First-principles data

V_O in a-In-Ga-Zn-O (In:Ga:Zn = 3:2:1) by HISS (remark: a learned potential made the glass; not checked against measurements) → SD across samples of the long-range migration barrier (from the deepest site), charge +2 0.24 eV
interstitial H in amorphous In2O3 (in cells of 150 atoms) by DFT (r2SCAN) (remark: a learned potential made the glass; the activation energy is too high, to judge by measurements on In-Ga-Zn oxides) → SD across samples of the long-range migration barrier (from the deepest site), charge +1 0.11 eV
V_O in a-In-Ga-Zn-O (In:Ga:Zn = 3:1:1) by HSE06 (relaxed in HSE06) (remark: a learned potential made the glass; not checked against measurements) → SD across samples of the long-range migration barrier (from the deepest site), charge +2 0.29 eV